{"compound": "Nb2Mo3", "space_group": "I4/mmm, No. 139", "method": "r2SCAN", "ρλ along the worst axis [×10⁻¹⁶ Ω m²]": 9.76}
{"compound": "Pd3PtIn2Te6", "space_group": "P-3m1", "method": "r²SCAN+rVV10", "ρλ along the worst axis [×10⁻¹⁶ Ω m²]": 30.6}
{"compound": "YHfPt4Si2", "space_group": "Amm2, No. 38", "method": "r2SCAN", "ρλ along the worst axis [×10⁻¹⁶ Ω m²]": 56.9}
{"compound": "Hf4RuIr3", "space_group": "I4/mmm", "method": "r2SCAN", "ρλ along the worst axis [×10⁻¹⁶ Ω m²]": 16.3}
{"compound": "MgZnSi", "space_group": "Pnma, No. 62", "method": "r2SCAN", "ρλ along the worst axis [×10⁻¹⁶ Ω m²]": 34.6}
{"compound": "Mg2Pd5Bi", "space_group": "Pbam, No. 55", "method": "r2SCAN", "ρλ along the worst axis [×10⁻¹⁶ Ω m²]": 24.1}
{"compound": "Ca2La2Ir", "space_group": "P4/mmm, No. 123", "method": "r2SCAN", "ρλ along the worst axis [×10⁻¹⁶ Ω m²]": 30.5}
{"compound": "uranium tetraboride (UB4)", "space_group": "P4/mbm, No. 127", "method": "r2SCAN", "ρλ along the worst axis [×10⁻¹⁶ Ω m²]": 374}